Computed values

We ran MACE-MPA-0 (machine-learned potential) on a neutral Ti vacancy in TiTaCu (P4/nmm) (24-atom cell, from the pure elements) and found that its formation energy is 2.6 eV.
When the neutral Mo_Ta defect (next to 4 Se and 2 Te) in Mo2Ta2Se7Te (Pm) (relative to the pure elements, supercell of 24 atoms) is calculated with HSE06+D3(BJ) (remark: doubtful: it includes the strain energy of another functional's geometry), the formation energy is 0.5 eV.
When the neutral V_Zn defect in ZnAgRbS2 (Cmme) (relative to the pure elements, supercell of 40 atoms) is calculated with GGA-PBEsol, the formation energy is 3.3 eV.
We ran GGA-PBEsol on the neutral V_Ta defect (site 1 of 2) in NbTa2HfC4 (Pmm2) (relative to the pure elements, supercell of 32 atoms) (remark: doubtful) and found that its formation energy is 5.5 eV.
We ran r2SCAN-L on a neutral Ga-on-Al antisite (next to 1 N) in Ga3Al3NAs5 (Pm) (24-atom cell, from the pure elements) (remark: doubtful: it includes the strain energy of another functional's geometry) and found that its formation energy is 0.7 eV.
We ran r2SCAN+D3(BJ)-ATM on the neutral V_C defect (site 4 of 6) in Ti3HfSi2C6 (P3m1) (relative to the pure elements, supercell of 48 atoms) and found that its formation energy is 2.3 eV.
When the neutral Zn_i defect in Cu3AsS4 (P-43m) (relative to the pure elements, supercell of 32 atoms) is calculated with GGA-PBEsol (remark: doubtful: a label or description may not fit the structure that was computed), the formation energy is 0.3 eV.
When the neutral V_Sb defect in GaCa4Sb (P4/mmm) (relative to the pure elements, supercell of 24 atoms) is calculated with PET-MAD-S 1.6 (machine-learned potential), the formation energy is 4.1 eV.
When the neutral H_i defect in Ga7InTe2Se6 (P3m1) (relative to the pure elements, supercell of 48 atoms) is calculated with rVV10, the formation energy is 1.4 eV.
We ran HSE on a neutral N interstitial in W7Mo (R-3m) (32-atom cell, W-rich) (remark: doubtful: it includes the strain energy of another functional's geometry) and found that its formation energy is 1.5 eV.
We ran r2SCAN+SOC on the neutral Ga_i defect in AlGaAs2 (Pm) (relative to the pure elements, supercell of 48 atoms) (remark: doubtful: it includes the strain energy of another functional's geometry) and found that its formation energy is 3.4 eV.
We ran LDA on the neutral V_S defect (site 1 of 4) in Hg3Cd3S4Se2 (P3m1) (relative to the pure elements, supercell of 36 atoms) (remark: doubtful: it includes the strain energy of another functional's geometry) and found that its formation energy is 3.4 eV.
When a neutral Ge vacancy (site 2 of 4) in SnGe7 (P-4m2) (32-atom cell, Ge-rich) is calculated with r²SCAN, the formation energy is 2.0 eV.
When a neutral Sb vacancy in Pt2BiSb (P-6m2) (32-atom cell, from the pure elements) is calculated with HSE (remark: doubtful: it includes the strain energy of another functional's geometry), the formation energy is 1.7 eV.
We ran PET-MAD-S 1.6 (machine-learned potential) on the neutral V_La defect (7-fold site) in NiLa2S (Cmcm) (relative to the pure elements, supercell of 32 atoms) and found that its formation energy is 2.7 eV.
We ran MS-B86bl on the neutral Y_Mg defect in ZnPd4YMg2 (R-3m) (relative to the pure elements, supercell of 32 atoms) (remark: doubtful: it includes the strain energy of another functional's geometry) and found that its formation energy is -0.2 eV.
We ran rev-vdW-DF2 on the neutral V_C defect (3-fold site) in PbC4O4 (I41/amd) (relative to the pure elements, supercell of 36 atoms) (remark: doubtful: it includes the strain energy of another functional's geometry) and found that its formation energy is 1.8 eV.
When a neutral Cu interstitial in InGa6P2As5 (Imm2) (28-atom cell, from the pure elements) is calculated with SevenNet-l3i5+D3(BJ) (machine-learned potential), the formation energy is 1.2 eV.
We ran r2SCAN+SOC on the neutral Al_i defect in AlZn4Cu3Y2 (P-4m2) (relative to the pure elements, supercell of 40 atoms) (remark: doubtful: it includes the strain energy of another functional's geometry) and found that its formation energy is 0.6 eV.
We ran SevenNet-0 (machine-learned potential) on a neutral Te-on-Cr antisite (next to 2 Se and 4 Te) in Cr5Te6Se2 (C2/m) (26-atom cell, from the pure elements) and found that its formation energy is 1.7 eV.
We ran BEEF-vdW on the neutral Ca_Rh defect (site 4 of 4) in InRh8Ca3 (Cm) (relative to the pure elements, supercell of 36 atoms) (remark: doubtful: it includes the strain energy of another functional's geometry) and found that its formation energy is 1.3 eV.
We ran r2SCAN+D3(BJ) on a neutral Br vacancy in Cu2TeBr6 (R-3) (36-atom cell, from the pure elements) and found that its formation energy is 1.8 eV.
When a neutral Pt-on-Mg antisite in MgSc3Pt2 (Pmc21) (24-atom cell, from the pure elements) is calculated with r²SCAN, the formation energy is -0.5 eV.
We ran GGA-PBEsol on the neutral H_i defect in GaInBP3 (Cm) (relative to the pure elements, supercell of 36 atoms) and found that its formation energy is 0.6 eV.